Computed values

1. tetragonal Ca4SnSe5 (space group I4/m, No. 87): r2SCAN+rVV10 formation energy -1.94 eV per atom
2. tetragonal Ta2NiRh2Ir3 (space group P-4m2, No. 115): DFT (r2SCAN) formation energy -0.65 eV per atom
3. rhombohedral K2BiSbTe4 (space group R-3m, No. 166): DFT (r2SCAN) formation energy -0.68 eV per atom
4. Lu3ScO6 (space group R-3): hybrid DFT (HSE06) formation energy -3.69 eV per atom
5. HfZrC (space group F-43m): DFT (r2SCAN) formation energy -0.75 eV per atom
6. monoclinic NaLiNd7Al3O16 (space group Cm, No. 8): DFT (r2SCAN) formation energy -3.37 eV per atom
7. LaSc12Zr3N16 (space group I4/mmm): DFT (r2SCAN) formation energy -2.07 eV per atom
8. monoclinic PbZnIn4V6O24 (space group C2/m, No. 12): r2SCAN+U formation energy -2.11 eV per atom
9. CoPt2O (space group C2/m): DFT (r2SCAN) formation energy -0.35 eV per atom
10. orthorhombic Ta5Si11 (space group C222, No. 21): DFT (r2SCAN) formation energy -0.36 eV per atom
11. hexagonal Li2B3C3 (space group P63/mcm, No. 193): DFT (PBEsol) formation energy -0.17 eV per atom
12. orthorhombic Zr5N6 (space group Cmcm, No. 63): DFT (r2SCAN) formation energy -1.85 eV per atom
13. rhombohedral YGaSe2 (space group R-3m, No. 166): r2SCAN+rVV10 formation energy -1.41 eV per atom
14. orthorhombic CaHfO3 (space group Pnma): DFT (r2SCAN) formation energy -3.68 eV per atom [lab value: formation enthalpy -433 kcal/mol (298 K)]
15. La2PdGa (space group Pmma): DFT (r2SCAN) formation energy -0.73 eV per atom
16. tetragonal TlPd2GaSe4 (space group P4/nmm, No. 129): hybrid DFT (HSE06) formation energy -0.54 eV per atom
17. rhombohedral Ga2O3 (space group R-3m, No. 166): r2SCAN+rVV10 formation energy -1.96 eV per atom [lab value: Ga2O3 (β, monoclinic, C2/m): formation enthalpy -1089.1 kJ/mol]
18. tetragonal Ti5Au4 (space group I4/mmm, No. 139): DFT (r2SCAN) formation energy -0.42 eV per atom
19. BaBeO2 (space group Cmce): r2SCAN+rVV10 formation energy -2.98 eV per atom
20. triclinic K4MnNb2Te8 (space group P-1, No. 2): r2SCAN+rVV10 formation energy -0.77 eV per atom
21. Si15O8N14 (space group Cmc21): DFT (r2SCAN) formation energy -1.82 eV per atom
22. Co3PtN (space group Pm-3m): DFT (r2SCAN) formation energy -0.04 eV per atom
23. triclinic Ni(C4H6N8)(N3)2 (space group P-1, No. 2): DFT (r2SCAN) formation energy 0.24 eV per atom
24. rhombohedral CuAlP2Se6 (space group R3, No. 146): r2SCAN+D4 formation energy -0.37 eV per atom